Calculated properties

Q: What does harmonic transition-state theory on optB88-vdW//rev-vdW-DF2 give for the reaction Me-amd* → CH3NC(CH3)NCH2* + H* on Ru(0001) (Me-amd: N,N'-dimethylacetamidinate) (remark: the same calculation in rev-vdW-DF2 missed its lab check on barriers)?
A: The decadic logarithm of the forward rate coefficient in s⁻¹ at 200 °C is 9.0, the decadic logarithm of the forward rate coefficient in s⁻¹ at 300 °C is 9.8, the decadic logarithm of the forward rate coefficient in s⁻¹ at 400 °C is 10.4 and the log10 of the reverse rate coefficient in s⁻¹ per surface site at 300 °C, for unit coverages of the reacting species is 5.8.